Calculated properties

Within LDA, a (110)-oriented surface of Heusler SnCuRh<sub>2</sub> (thickness t = 8.7 Å) is found to have a density of states within about 0.2 eV of the Fermi level of 0.754 states/eV per atom.

Within HSE06, a vanadium-on-niobium substitution in B-niobium pentoxide (site fraction 1/8) is found to have a lattice constant a of 12.64 Å, a lattice constant b of 4.865 Å, a lattice constant c of 5.559 Å, a mean distance from the doped site to its 6 nearest neighbours of 1.921 Å and a change in volume per atom of -1.524 %.

Within SevenNet-0 (machine-learned potential), a nitrogen-on-carbon substitution in Cr<sub>23</sub>C<sub>6</sub> [No. 225] (site fraction 1/6) is found to have a substitution energy of -0.3 eV.

A neutral missing manganese atom in AlFeRuMn [No. 160] (32-atom cell, chemical potentials of the pure elements) was studied in PBEsol, where its formation energy equals 3.3 eV.

Within N12-SX, a (11-20)-oriented surface of copper indium sulfide [No. 160] (thickness t = 9.7 Å) is found to have a computed band gap of 1.0 eV. Experiment gives bulk CuInS2 (tetragonal, I-42d) a band gap of 1.5 eV (direct).

copper tungstate [No. 14] was studied in PBEsol (remark: not the ground state), where its formation energy equals -1.5 eV/atom. In experiments on CuWO4 (P-1), the formation enthalpy is -1105 kJ/mol, or -1.9088 eV/atom (298 K).

Within HSE06, a neutral native oxygen interstitial in BaH<sub>2</sub>O<sub>7</sub>Br<sub>2</sub> [No. 15] (24-atom cell, chemical potentials of the pure elements) (remark: doubtful) is found to have a formation energy of 1.2 eV.

CrMgO<sub>3</sub> [No. 148] was studied in MACE-MPA-0 (machine-learned potential), where its elastic constant C44 equals 58.91 GPa, its Poisson's ratio (Hill average) equals 0.330, its longitudinal speed of sound in a polycrystal equals 7.747 km/s, its transverse speed of sound in a polycrystal equals 3.902 km/s and its elastic Debye temperature equals 600.2 K.

The (010) surface of V4W5 [C2/m] (4.3 Å film) was studied in HSE03, where its density of states within about 0.2 eV of the Fermi level equals 1.083 states/eV per atom.

Within rev-vdW-DF2, a freestanding sheet of CdPb<sub>2</sub>I<sub>6</sub> [No. 162] (2L) is found to have a computed smallest direct gap of 2.399 eV.

Fr2MgSe2 [Ibam] was studied in r²SCAN, where its hole mass (harmonic mean over directions) equals 1.399 m_e.

Within r2SCAN+D3(BJ), a magnesium-on-arsenic substitution in AsOF [No. 14] (site fraction 1/8) is found to have a substitution energy of -1.9 eV.

A neutral cobalt-on-zinc antisite (next to 8 Ti and 6 Zn) in Zn<sub>3</sub>CoTi<sub>4</sub> [No. 123] (supercell size: 32 atoms) was studied in r²SCAN (remark: doubtful: the cells may be in different spin or electronic states, so their differences needn't come from the stated change), where its density of states within about 0.4 eV of the Fermi level equals 0.676 states/eV per atom and its net spin moment of the cell equals 6.243 μB.

Within HISS, a chlorine-on-oxygen substitution (5-fold site) in ZrYBa<sub>2</sub>O<sub>6</sub> [No. 12] (site fraction 1/18) is found to have a density of states within about 0.4 eV of the Fermi level of 0.532 states/eV per atom.

A (110)-oriented surface of PtFeSc<sub>2</sub> [No. 123] (thickness t = 9.0 Å) was studied in r²SCAN, where its density of states within about 0.2 eV of the Fermi level equals 0.670 states/eV per atom, its spin polarisation near the Fermi level equals -5.82 % and its largest spin moment on one atom equals 2.886 μB.

GaInV<sub>4</sub>C<sub>2</sub> [No. 187] was studied in PBEsol, where its density of states within about 0.2 eV of the Fermi level equals 0.587 states/eV per atom, its shear modulus (Hill average) equals 124.3 GPa, its Young's modulus (Hill average) equals 303.0 GPa, its elastic constant C11 equals 345.1 GPa, its elastic constant C12 equals 84.27 GPa and its elastic constant C13 equals 113.0 GPa.

The (11-20) surface of La3P2S [P-3m1] (6.3 Å film) was studied in WC, where its computed band gap equals 0.0 eV.

A neutral native nitrogen interstitial in VNb<sub>2</sub>CN<sub>2</sub> [No. 156] (supercell size: 48 atoms) was studied in r²SCAN, where its largest shift of a host atom equals 0.646 Å.

Within PBEsol, Sn<sub>2</sub>MgNa<sub>6</sub> [No. 12] is found to have a volume of 29 Å³/atom.

Within HSE06, a neutral native mercury interstitial in Hg<sub>6</sub>MgTe<sub>7</sub> [No. 8] (supercell size: 42 atoms) is found to have a computed widest gap near the Fermi level of 0.222 eV and a computed gap between filled and empty levels of 0.222 eV.

A (110)-oriented surface of Al<sub>2</sub>NiNb [No. 123] (thickness t = 10.1 Å) was studied in r²SCAN, where its density of states within about 0.2 eV of the Fermi level equals 0.432 states/eV per atom.

An indium-on-magnesium substitution (site 2 of 4) in Cd<sub>4</sub>Mg<sub>4</sub>Se<sub>5</sub>Te<sub>3</sub> [No. 6] (site fraction 1/8) was studied in SevenNet-l3i5 (machine-learned potential), where its substitution energy equals 1.4 eV.

Within PBEsol, the (100) surface of Nb2W8Mo [C2/m] (15.6 Å film) is found to have a density of states within about 0.2 eV of the Fermi level of 0.652 states/eV per atom.

Within HSE06, a neutral Ni vacancy in La2Ni [C2/m] (30-atom cell) is found to have a density of states within about 0.4 eV of the Fermi level of 0.949 states/eV per atom.

Within PBEsol, a (10-10)-oriented surface of Al<sub>3</sub>RuTi<sub>2</sub> [No. 194] (thickness t = 4.4 Å) is found to have a density of states within about 0.2 eV of the Fermi level of 1.299 states/eV per atom.

ZnCu<sub>7</sub> [No. 225] was studied in optB86b-vdW, where its density of states within about 0.4 eV of the Fermi level equals 0.287 states/eV per atom.

Within SG4, dizirconium silicide [No. 139] (remark: doubtful: it includes the strain energy of another functional's geometry) is found to have a formation energy of -0.8 eV/atom. Experimentally, Zr2Si (I4/mcm) has a formation enthalpy of -210 kJ/mol (298 K).

Zn<sub>2</sub>Cu<sub>9</sub>Ge [No. 123] was studied in MS-B86bl, where its density of states within about 0.4 eV of the Fermi level equals 0.290 states/eV per atom.

Te substituting for Br (next to 2 Be) in CsBeBr3 [Cmc21] (1 in 18) was studied in DSH, where its computed gap between filled and empty levels equals 3.429 eV, its net spin moment of the cell equals 1 μB and its largest spin moment on one atom equals 0.622 μB.

Within WC, a (100)-oriented surface of GaPdMg [No. 107] (thickness t = 4.9 Å) (remark: doubtful) is found to have a density of states within about 0.2 eV of the Fermi level of 0.460 states/eV per atom.

Au substituting for Cu in NiAs-type SnCu [P63/mmc] (1 in 16) was studied in PBEsol, where its density of states within about 0.4 eV of the Fermi level equals 0.301 states/eV per atom.

Within HSE06+BSE, a freestanding sheet of TiPt<sub>3</sub>TeSe<sub>7</sub> [No. 8] (thickness 1 layer) is found to have a binding energy of the lowest direct exciton of 0.426 eV and an energy of the lowest bright exciton of 0.946 eV.